{"formula": "niobium disilicide", "sg": "P6_222, hexagonal", "case": "Zr solute, rich limits from the elemental reference phases or the onset of spontaneous vacancy formation, neglecting secondary compound phases", "xc": "RPBE on r2SCAN geometries", "remark": "the same calculation in r2SCAN missed its lab check; this route is in doubt", "activation energy for Nb-vacancy-mediated diffusion at equilibrium under Nb-rich conditions, referenced to the most stable site [eV]": 8.11, "equilibrium activation energy for diffusion by the Nb vacancy mechanism, relative to its most stable site (Si-rich limit) [eV]": 6.53}